Calculated properties

compound; space group; case; functional; remark; result
Ca at the Σ3 (110) twist grain boundary in bcc Mo; -; one solute atom per 0.84 nm²; r2SCAN; only its sign was checked against measurements; "Rice-Wang change in the work of separation per solute atom (negative if embrittling) (solute left where the cleavage finds it) -3.26 eV; change in the work of separation per area (solute left where the cleavage finds it) -0.62 J/m²"
α-cristobalite SiO₂(101) surface with 4.9 single silanol groups/nm²; -; "reaction O-W(NtBu)2(NMe2)* + H2O + H2O → O-W(NtBu)2(OH)* + HNMe2 + H2O (co-reactant's ligand exchange; following O-H* + W(NtBu)2(NMe2)2 → O-W(NtBu)2(NMe2)* + HNMe2; the grafted W is bonded to one O of the surface), A_cell = 1.63 nm²"; r2SCAN+rVV10; -; "highest occupied level of the slab (after the step, with any gaseous product gone, relative to vacuum) -6.24 eV; lowest unoccupied level of the slab (after the step, with any gaseous product gone, relative to vacuum) -1.89 eV; change in the cell's outward dipole (after the step, with any gaseous product gone, from the surface before the step) 0.01 e Å"
clean Ge(111)-2×2 adatom surface; -; "reaction SnCl4(g) → SnCl3* + Cl* (dissociative adsorption; SnCl3 goes to the Ge rest atom and Cl to the Ge adatom) at an adatom and the nearest rest atom (bare Ge and bare Ge), in-plane supercell area 1.66 nm²"; RPBE//r2SCAN+rVV10; r2SCAN+rVV10 missed its lab check on barriers; "activation barrier (from the adsorbed state) 0.04 eV; transition-state energy (relative to the separated reactants) -0.03 eV; reverse barrier 1.01 eV"
reaction Co(iPr-amd)2(g) + 2 SiCl4(g) + H2(g) → CoSi2(s) + 6 C2H4(g) + 4 HCN(g) + 8 HCl(g); -; iPr-amd: N,N'-diisopropylacetamidinate; r2SCAN+rVV10//rev-vdW-DF2; this method missed its lab check, putting depositions too far uphill; "electronic reaction energy 18.49 eV; reaction free energy with each gas at 1 bar (200 °C) 6.53 eV; reaction free energy with each gas at 1 bar (300 °C) 4.35 eV; reaction free energy with each gas at 1 bar (400 °C) 2.18 eV"
3C-GaP; -; Mn on the Ga site (MnGa), charge 0, spin 2, about C3v symmetry, nucleus: Ga with 4 P at 2.33 to 2.36 Å, 3.9 Å from the atom with the most spin, mean of 6 alike; PBEsol on HSE06 geometries; the isotropic part lacks core polarization; "isotropic ⁶⁹Ga hyperfine coupling a 20.7 MHz; axial ⁶⁹Ga hyperfine coupling b (A∥ = a + 2b) 1.07 MHz"
corundum (Al₂O₃); -; vacancy-C pair (VO–CAl), M_tot = 2 μ_B at q = -1, M_tot = 1 μ_B at q = -2; r2SCAN; "the same atoms are lower as another defect; it has rearranged away from the named sites"; "mass-weighted displacement ΔQ between the charge states (-1/-2) 1.54 amu^½ Å; largest displacement of an atom between the charge states (-1/-2) 0.27 Å"
monoclinic ZrO₂; -; Hf-F pair (HfZr–FO), charge 0, spin 1/2, on the O site with 3 Zr at a mean 2.09 Å, about C1 symmetry, nucleus: Zr with 7 O at 2.04 to 2.28 Å, 3.37 Å from the atom with the most spin; r2SCAN on HSE06 geometries; not checked against measurements; quadrupole coupling eQVzz/h of ⁹¹Zr -20.9 MHz
Br-adsorbed W(110) (θ = 3.5 Br/nm², initially adsorbate-free surface); -; reaction 1/2 Br2(g) → Br(surface), 0.85 nm² slab cell; r2SCAN+rVV10; this method missed its lab check; "mean reaction energy (from zero up to this coverage) -2.89 eV; mean reaction energy (from 1.2 per nm² up to this coverage) -2.89 eV"
hydroxylated monoclinic HfO₂(-111) slab carrying 2.3 bridging and 2.3 terminal OH groups per square nanometer; -; "band of the rock of CH3 bonded to C (mixed with the twist of CH2 bonded to Al and C; the higher in wavenumber of 2 such; one mode per cell) at the reacting site after the step O-H* + AlEt3 → O-AlEt2* + C2H6, 1.3 nm² per periodic cell"; rev-vdW-DF2; "such values missed their lab check in r2SCAN+rVV10; the product may have lower forms"; harmonic wavenumber 1166 cm-1
4H-SiC; -; Ti-N pair (TiSi–NC), 4H polytype, charge 0, spin 1/2, on the hexagonal site of C and the quasi-cubic site of Si, about Cs symmetry, nucleus: Si with 1 N at 1.83 Å and 3 C at 1.86 to 1.89 Å, 3.0 Å from the atom with the most spin; HSE06; -; "net spin on the atom (in its Voronoi cell) 0.007 electrons; net s spin on the atom (in its PAW sphere) 0.002 electrons; net d spin on the atom (in its PAW sphere) 0.003 electrons"
amorphous Ga-Zn-O with Ga:Zn = 1:1; -; O atom (neighbours Ga at 1.88 Å (which has 4 O), Zn at 1.94 Å (4 O), Zn at 1.95 Å (4 O), Ga at 2.32 Å (5 O)), defect-free quenched configuration #5, spectral broadening 1 eV, measured ZnO peak used as the energy calibration standard; LAK with a full core hole on r2SCAN geometries; "not checked against measurements; a learned potential made the glass"; "peak cross-section of the O K-edge absorption (1st of 4 peaks) 1.34 Mb; peak cross-section of the O K-edge absorption (2nd of 4 peaks) 0.64 Mb; peak cross-section of the O K-edge absorption (3rd of 4 peaks) 0.54 Mb; peak cross-section of the O K-edge absorption (4th of 4 peaks) 0.63 Mb"
clean GaSb(110); -; etch step Br2(g) → 2 Br (each on 1 Ga) (Br2 breaking its Br-Br bond), A_cell = 1.58 nm²; HSE06-D3(BJ)//r2SCAN+rVV10; "not checked against measurements; its electronic state is in doubt"; reaction energy (from the separated reactants to the product) -2.82 eV
YAG (Y₃Al₅O₁₂); -; Ba on the Y site (BaY); r2SCAN with HSE06 band edges + a polaron self-interaction correction; this method missed its lab check on levels; "zero phonon line (electron capture at charge 0) 4.66 eV; relaxation energy (electron capture at charge 0) 1.00 eV; mean phonon energy (electron capture at charge 0) 66 meV; lower bound on the Huang Rhys factor (electron capture at charge 0) 15.1; classical barrier to nonradiative capture (electron capture at charge 0) 3.37 eV; emission width at 300 K (electron capture at charge 0) 0.65 eV"
water-induced splitting of the Si–N linkage of SiF₃-N(SiH₃)₂ (a molecular model of silicon nitride) in aqueous media; -; no further explicit waters, etchant at 1 mol/L, associative path; ωB97M-V/SMD//B3LYP-D4; this method missed its lab check; electronic energy of the product complex relative to the separated reactants -39.0 kJ/mol
Al₂SbAs; P-4m2; Ta on the Al site (TaAl), ordered alloy; G₀W₀@r2SCAN + r2SCAN+rVV10 relaxation energies; "spin-orbit coupling matters here, and is left out; less sure for a partly filled d or f shell; a charge may not be stable; not converged with the cell's size; not checked against measurements"; transition level above valence band (+2/+1) 0.34 eV
clean (111) surface of gold; -; "Cl atom (in ClH2Si; bonded to Si) of the adsorbed product of the step SiH2Cl2 → SiH2Cl* + Cl*, surface coverage 0.86 nm⁻²"; PBEsol ΔSCF on r2SCAN+rVV10 geometries; "not checked against measurements; the real surface's full reconstruction is left out; the product may have lower forms"; core-level Cl 2p3/2 binding-energy shift (relative to Cl bonded to Si in gaseous SiH2Cl2, after adding the adsorbate-free surface's work function) -2.47 eV
InGaZnO₄ in a low-density amorphous state at 4.75 g/cm³; -; "O atom (bonded to 1 In and 2 Ga; 3.21 Å from the defect) at an O vacancy holding two H (charge 0; as two H on metals; the missing O was bonded to 1 In and 3 Zn; nearest metals Zn at 1.8 Å, In at 1.9 Å, Zn at 2.0 Å, Zn at 3.2 Å and Zn at 3.2 Å)"; r2SCAN; "not checked against measurements; a learned potential made the glass; includes a lasting rearrangement of the glass; with the core hole its sign may differ"; "initial-state O 1s binding-energy shift (relative to its element's mean in the defect-free film) 0.44 eV; initial-state O 1s binding-energy shift (relative to the same atom without the defect) 0.10 eV"
clean (111) surface of iridium; -; "band of the rock of CH3 bonded to Al and Ir (the higher in wavenumber of 2 such; one mode per cell) at the reacting site before the step Cl* + AlMe2* → AlMe2Cl (earlier: AlMe2Cl monomer dissociates at its bond to Cl), 1.0 nm² per periodic cell"; r2SCAN+rVV10; such values missed their lab check in r2SCAN+rVV10; "harmonic wavenumber 784 cm-1; harmonic wavenumber with D in place of H 592 cm-1"
TiSi2; Fddd; randomly placed W atoms on Ti sites, 2.9 per 100 lattice sites, or 9% of the Ti sites; PBEsol; -; "root-mean-square displacement of the atoms from their lattice sites 0.02 Å; largest principal strain against the perfect crystal at equal volume (in any cell, uncertain by up to 2 points) 0.2 %"
polar o-phase (Pca21) Hf₀.₅Zr₀.₅O₂ (011) film with 8 layers of metal ions and vacuum on both sides; -; polar axis along c, alternating Hf/Zr layers, 3 OH⁻ added to the positive face and 3 H⁺ to the negative face per 1×2 cell (75 Å²); r2SCAN+rVV10; "not checked against measurements; it may have no barrier to the lower form; sensitive to the arrangement of H; only metastable; the k-mesh can miss a band edge"; "electron affinity (from the bulk band edge, polarization's positive face) 1.96 eV; electron affinity (from the bulk band edge, polarization's negative face) 2.14 eV"
amorphous In-Ga-Zn oxide (In:Ga:Zn = 1:1:4); -; "Zn atom (bonded to 4 O; 3.93 Å from the defect) at interstitial H (charge +1; as a hydroxyl; nearest metals Zn at 2.3 Å, Ga at 2.6 Å, Ga at 2.7 Å, In at 2.9 Å and Zn at 2.9 Å)"; r2SCAN; "not checked against measurements; a learned potential made the glass; without the cell's charged background, about 0.2 eV higher per unit of positive charge; with the core hole its sign may differ"; "initial-state Zn 1s binding-energy shift (relative to its element's mean in the defect-free film) -0.32 eV; initial-state Zn 1s binding-energy shift (relative to the same atom without the defect) 0.04 eV"
ZrSi2; Cmcm; dissolved In, rich limits set by the pure elements or spontaneous vacancies, ignoring other compounds; r2SCAN; not checked against measurements; "equilibrium activation energy of diffusion as an interstitial, from its most stable site (Zr-rich) 5.79 eV; equilibrium activation energy of diffusion as an interstitial, from its most stable site (Si-rich) 5.00 eV"
gaseous HfCl(NH3); -; name: amminechlorohafnium; binary-encounter-Bethe (BEB) theory on Hartree-Fock orbitals with an ωB97M-V threshold; "not checked against measurements; its ionization threshold is unsure"; "total electron-impact ionization cross section at 8 eV 1.62 Å²; total electron-impact ionization cross section at 10 eV 3.14 Å²; total electron-impact ionization cross section at 12 eV 4.36 Å²"
amorphous In-Zn-O with In:Zn = 1:3; -; "Zn atom (bonded to 4 O; 2.29 Å from the defect) at interstitial H (charge -1; as a hydroxyl; nearest metals Zn at 2.3 Å, Zn at 2.5 Å, Zn at 2.7 Å, In at 2.7 Å and In at 2.7 Å)"; LAK on r2SCAN geometries; "such values missed their lab check; a learned potential made the glass; it may ionize in a larger cell; metals trap two of the electrons, and in HSE06 such forms are almost never as stable as charge +1"; quadrupole coupling C_Q of ⁶⁷Zn -17.9 MHz
GaN(0001), with three Cl for every four top Ga atoms; -; one impact of a neutral 25 eV Xe atom, incident along the normal, on a line that passes 1.42 Å from Cl 1.8 Å above the top and 0.16 Å from Ga 0.1 Å below the top, slab at 0 K; PBEsol on r2SCAN geometries; "not checked against measurements; one trajectory, not a mean; too near zero to tell its sign"; lasting energy change (of the relaxed slab and whatever left it, at rest, over the untouched slab and the free projectile) 0.02 eV
W2C; P-31m; Ga migration by the vacancy mechanism, on W's site, paired with a vacancy of W; RPBE on r2SCAN geometries; the same calculation in r2SCAN missed its lab check; activation energy of diffusion at a fixed vacancy concentration 2.41 eV
bixbyite In2O3; Ia-3; Mo on In's site, charge +2, spin 1/2, on the In site with 6 O at a mean 2.19 Å, about C2 symmetry, nucleus: Mo with 6 O at 1.87 to 2.19 Å, part of the defect and with the most spin; PBEsol on HSE06 geometries; "transition-metal guests' couplings missed their lab check; the orbital term is left out, and may be large"; "isotropic ⁹⁵Mo hyperfine coupling a 47.3 MHz; axial ⁹⁵Mo hyperfine coupling b (A∥ = a + 2b) 26.8 MHz"
perovskite (CaTiO₃)_8 cell with Gd occupying 2 of the Ca positions and 1 more left vacant; -; lowest-energy ordering sampled, stress-free Pm structure, pseudocubic axes labeled so that a ≤ b ≤ c; r2SCAN+rVV10; "not checked against measurements; the perovskite cell's tilts and polarity may come from its cation order; the cell is polar, so this may be a frozen ferroelectric's response; includes local shifts around the defects"; ionic polarization from formal charges 18.3 μC/cm²
pristine Si(001)(2×1); -; "band of the rock of SiH3 bonded to C (mixed with the bend of SiH bonded to C and two Si; the higher in wavenumber of 2 such; one mode per cell) at the reacting site after the step SiH4(g) → SiH3* + H* (at the two atoms of one dimer (bare Si and bare C)), 2.4 nm² per periodic cell"; rev-vdW-DF2; "another conformer than in r2SCAN+rVV10; the product may have lower forms"; harmonic wavenumber 664 cm-1
amorphous In-Ga-O with In:Ga = 1:1; -; "In atom (with a share of the trapped electrons; neighbours O at 2.05, 2.18, 2.19, 2.24 and 2.26 Å; nearest metal Ga at 2.80 Å; 2.08 Å from the defect) at an O vacancy (charge 0; the missing O was bonded to 3 In and 1 Ga; nearest metals Ga at 1.6 Å, In at 2.1 Å, In at 2.6 Å, In at 2.6 Å and Ga at 3.6 Å)"; r2SCAN; "such values missed their lab check, which had only other elements; a learned potential made the glass"; "quadrupole coupling C_Q of ¹¹⁵In 114 MHz; field-gradient asymmetry η 0.46"
P substituting for C, plus added H, near the SiO₂/4H-SiC(11-20) interface; -; 2.1 Å on the 4H-SiC side of interface 1; r2SCAN; "one site in one model; includes a wider rearrangement of the stack; not checked against measurements"; binding energy (positive if bound) relative to a free H atom (Fermi level at the VBM of 4H-SiC) 2.82 eV
bixbyite Y₂O₃; -; Zr-F pair (ZrY–FO), charge +1, spin 1/2, on the Y site with 6 O at a mean 2.28 Å, about C1 symmetry, nucleus: Zr with 5 O at 2.06 to 2.25 Å, part of the defect and with the most spin; r2SCAN on HSE06 geometries; -; net spin on the atom (in its Voronoi cell) 0.457 electrons